InGaZnO4 with an amorphous structure, O atom (bonded to 2 In and 2 Zn; 3.55 Å from the defect) at an O vacancy holding two H (charge +2; as one H on metal and a hydroxyl; the missing O was bonded to 3 In and 1 Zn; nearest metals In at 2.0 Å, In at 2.3 Å, In at 2.4 Å, Zn at 2.4 Å and Zn at 3.0 Å)
functional: LAK on r²SCAN geometries
remark: such values missed their lab check; a learned potential made the glass
¹⁷O QCC (C_Q): 1.36 MHz